Calculated properties

HSE06 gives monoclinic In2CaSr2As4 [C2/m, No. 12] (remark: doubtful: the cell and its end members may not have kept one structure) an enthalpy of mixing ΔH_mix from the C2/m end members Sr3In2As4 and Ca3In2As4 of -2.796 meV per atom.